## monoclinic Cu2GeS3 in Cc, antisite S on the Ge sublattice (S_Ge)
r2SCAN with HSE06 band edges results
remark: further charges may be stable
unpaired electrons (charge 0): 0.00
unpaired electrons (charge -1): 1

## Ag1 Rb1 Se4 in P212121, Br incorporated on the Se sublattice (Br_Se), site 4a at 0.19 0.86 0.1
r2SCAN+rVV10 with HSE06 band edges results
unpaired electrons (charge +1): 0.00
unpaired electrons (charge 0): 1
unpaired electrons (charge -1): 0.00

## orthorhombic MgGeN2, Fe incorporated on the Mg sublattice (Fe_Mg)
r2SCAN with HSE06 band edges results
unpaired electrons (charge +1): 5
unpaired electrons (charge 0): 4

## F3 Y1 in P63/m, Zr incorporated on the Y sublattice (Zr_Y)
r2SCAN with HSE06 band edges results
unpaired electrons (charge +1): 0.00
unpaired electrons (charge 0): 1
unpaired electrons (charge -1): 2
unpaired electrons (charge -2): 1
unpaired electrons (charge -3): 2

## Ga2 Ge1 N4 Zn1 in I-42m, vacancy on the Ge sublattice (V_Ge)
r2SCAN with HSE06 band edges results
remark: further charges may be stable
unpaired electrons (charge -2): 2

## 8H-SiC in P63mc, vacancy on the C sublattice (V_C), site 2b at 1/3 2/3 0.22
r2SCAN with HSE06 band edges results
unpaired electrons (charge +2): 0.00
unpaired electrons (charge +1): 1
unpaired electrons (charge 0): 0.00

## Ba1 Mg3 N4 Ti1 in Cm, La incorporated on the Ba sublattice (La_Ba)
r2SCAN with HSE06 band edges results
remark: further charges may be stable
unpaired electrons (charge +1): 0.00
unpaired electrons (charge 0): 1

## Al2 As1 P1 in P-4m2, vacancy on the P sublattice (V_P)
r2SCAN with HSE06 band edges results
remark: further charges may be stable
unpaired electrons (charge +3): 0.00
unpaired electrons (charge +1): 0.00
unpaired electrons (charge 0): 1
unpaired electrons (charge -1): 0.00

## As2 O7 Ti1 in C2/c, Ti self-interstitial (Ti_i)
r2SCAN with HSE06 band edges results
remark: further charges may be stable
unpaired electrons (charge +4): 0.00
unpaired electrons (charge +3): 1
unpaired electrons (charge +2): 0.00

## rutile TiO2 in P42/mnm, Ru incorporated on the Ti sublattice (Ru_Ti)
r2SCAN with HSE06 band edges results
unpaired electrons (charge -2): 0.00

## O8 Si1 Sn6 in F-43m, vacancy on the O sublattice (V_O), site 16e at 0.9 0.9 0.9
r2SCAN with HSE06 band edges results
remark: further charges may be stable; The perfect crystal gains by a distortion that a defect or a carrier set off in another calculation, so it is probably unstable at 0 K, and these numbers are for the undistorted form
unpaired electrons (charge +2): 0.00
unpaired electrons (charge +1): 1
unpaired electrons (charge 0): 0.00
unpaired electrons (charge -2): 0.00

## Mo1 S4 W1 in P-6m2, Re incorporated on the W sublattice (Re_W)
r2SCAN+rVV10 with HSE06 band edges results
unpaired electrons (charge +1): 0.00
unpaired electrons (charge 0): 1